First-principles data

Crystal & Space group & System & Theory & Remark & Electron effective mass m* [m_e] & lab value \\
\hline
SiCO₄ & P2, no. 3 & ε_biax = -1.2% in the (010) plane & GGA-PBEsol & - & 0.57 & - \\
Sn₂GeSiO₈ & I-4, no. 82 & ε_biax = +0.75% in the (100) plane & GGA-PBEsol & - & 0.20 & - \\
Hg₂ZnTe₃ & C2, no. 5 & +1% uniaxial strain parallel to [100] & GGA-PBE & - & 0.23 & - \\
silica & P6₄22, no. 181 & ε_biax = +3% in the (0001) plane & GGA-PBE & - & 0.51 & SiO2 (amorphous): electron mass = 0.5 m_e (film, tunnelling effective mass, thermally grown thin oxide, Fowler-Nordheim tunnelling) \\
YIn₄N₅ & I4/m, no. 87 & ε_biax = +0.75% in the (001) plane & r²SCAN & - & 0.12 & - \\
SnPbSi2O8 & Imm2 & at 5 GPa & SCAN & - & 0.26 & - \\
alpha-quartz germanium dioxide & - & ε_biax = +2% in the (0001) plane & LAK & - & 0.40 & - \\
Se & P3121 & +1.5% uniaxial strain along [0001], other dimensions held & PBE+D3(BJ) & - & 0.09 & - \\
CsNiCl3-type cesium cadmium bromide & - & +0.5% uniaxial strain parallel to [0001] & r²SCAN & - & 0.33 & - \\
ZnTlGaO₄ & R3m, no. 160 & - & r²SCAN & - & 0.17 & - \\
ZrTi₃O₈ & Pmmm, no. 47 & - & GFN1-xTB (tight binding) & doubtful & 1.69 & - \\
MgCu₂O₄ & I4₁/a, no. 88 & - & WC & - & 2.17 & - \\
Li2Al2Se3Te & C2 & - & GGA-PBE & - & 0.30 & - \\
BaSrHf₂O₆ & P4/mmm, no. 123 & ε_biax = -2% in the (001) plane & GLLB-SC & - & 0.55 & - \\
CuAlCl4 & P2/m & +2.4% uniaxial strain along [100] & PBE+D4 & - & 0.48 & - \\
InGa₄As₅ & I-4, no. 82 & - & GGA-PBEsol & doubtful: the gap is so narrow that the bands may be inverted & 0.01 & - \\
Rb₂MgZnF₆ & P4/mmm, no. 123 & ε_biax = +1.5% in the (001) plane & GGA-PBEsol & - & 0.52 & - \\
Ge₃Si₇ & Cm, no. 8 & -1.6% uniaxial strain parallel to [010] & r²SCAN & - & 0.26 & - \\
molybdenum disulfide & - & atomically thin sheet, uniaxial Δa/a_0 = +0.5%, with a the shortest lattice vector & LDA & - & 0.45 & - \\
Be₂YN₂Cl & P-6m2, no. 187 & - & GGA-PBE & - & 1.07 & - \\
SnGeS₂ & Pmn2₁, no. 31 & - & rev-vdW-DF2 & doubtful & 0.27 & - \\
PbCdSSe & P3m1, no. 156 & +0.5% uniaxial strain parallel to [11-20] & GGA-PBEsol & doubtful & 0.27 & - \\
SnGeSi₂O₈ & Immm, no. 71 & +1% uniaxial strain parallel to [100] & r²SCAN & - & 0.32 & - \\
Pb₂STe & Pmm2, no. 25 & ε_biax = +1.5% in the (100) plane & r²SCAN & - & 0.23 & - \\
YLaSi₂O₇ & C2, no. 5 & - & GGA-PBEsol & - & 0.57 & - \\
InAlS₃ & R-3, no. 148 & - & GGA-PBE & - & 0.14 & - \\
LiCuS & P6₃/mmc, no. 194 & ε_biax = +1% in the (0001) plane & r²SCAN & - & 0.21 & - \\
Cd₄S₃Te & Cm, no. 8 & - & mBJ & - & 0.23 & - \\
lithium selenate & Cmcm, no. 63 & in the Li₂SO₄ lattice & GGA-PBE & - & 0.78 & - \\
YBiAl2O6 & R32 & - & GGA-PBE & - & 0.39 & - \\
Lu3La3Ga2O10 & Fmm2 & - & r²SCAN & - & 1.24 & - \\
In₃Ga₂P₄As & R3m, no. 160 & -1.5% uniaxial strain parallel to [0001] & GGA-PBE & - & 0.05 & - \\